DFT results

| Compound | Symmetry | Theory | DOS at the Fermi level (SOC included) [per eV per atom] |
|---|---|---|---|
| Hf3Pd4 intermetallic | R-3, No. 148 | r2SCAN | 0.54 |